DFT results

| Formula | Case | Theory | Remark | Segregation energy relative to a substitutional site in bulk Rh (negative = favorable segregation) [eV] |
|---|---|---|---|---|
| Ru impurity at the coincidence-matched Rh(111)/bilayer-graphene heterointerface | most compressed Rh site, substitutional, solute density 1 per 0.81 nm², matching ratio 13:16 surface cells, θ = 13.9°, graphene strain of -1.6% and -1.6% | r²SCAN+rVV10 | not checked against measurements; an idealized interface, with no sites tried inside the graphene | -0.11 |
| Pt solute atom at the [001] symmetric tilt Σ5 (310) grain boundary in face-centred cubic Rh | one solute per 0.91 nm² of GB, occupying the Rh site that is most compressed | r2SCAN | this method missed its lab check | 0.04 |